[r2SCAN meta-GGA] BN in F-43m, C on N's site next to interstitial H, charge 0, atom: B with 1 C at 1.56 Å and 3 N at 1.56 to 1.57 Å, 1.6 Å from the defect: Bader charge of B (ground state) = 2.12 e, change in the Bader charge of B (from the perfect crystal) = -0.07 e
[r2SCAN meta-GGA] wurtzite AlN co-doped with Mg (25% of cation sites) and Ta (12.5% of cation sites), (0001) film, 0% biaxial strain, one Al30Mg12Ta6N48 SQS, lowest-barrier unconstrained switching path found, 48 f.u. (remark: not checked against measurements): switching barrier = 60.0 meV per formula unit
[GGA-PBEsol] otherwise hydrogen-terminated Si(110) surface, band of the Si-H stretch of SiH bonded to three Si (4 modes per cell) at the reacting site after the step SiHCl3(g) → SiCl3* + H* (at two bonded surface atoms (bare Si and bare Si)), slab model with a cell area of 1.3 nm² (remark: the product may have lower forms): mean length of the stretching bonds = 1.505 Å
[transition-state theory on rev-vdW-DF2//r2SCAN+rVV10] methylated amorphous SiO2 (a model of SiOCH), with 2.8 Si-CH3 and 1.4 OH per nm², reaction O-H* + Ru(EtCp)2 → O-Ru(EtCp)* + EtCpH (Ru(EtCp)2 = bis(ethylcyclopentadienyl)ruthenium) at a full inhibitor layer of HCOOH (bound by HCOOH + OH* → CHO2* + H2O; 1.4 per nm²), less one molecule per cell,, 1.45 nm² cell, gas at 10 Pa (remark: not checked against measurements; one patch of a glass that a learned potential made; the slab may have a lower form; with estimated vibrations): Arrhenius activation energy of the reaction from the adsorbed state (250 °C) = 2.29 eV, log10 of the rate constant of the reaction from the adsorbed state in s⁻¹ (250 °C) = -8.9, log10 of the reverse rate constant in s⁻¹ (250 °C) = 7.7, Arrhenius activation energy of desorption of the gaseous product (250 °C) = 1.28 eV, log10 of the rate constant of desorption of the gaseous product in s⁻¹ (250 °C) = 6.9, log10 of the reaction probability per collision (250 °C) = -23.4